Simulation summary

At the r2SCAN level, trigonal HfSi5C6 [P3m1] shows a theoretical lowest direct bandgap of 1.493 eV.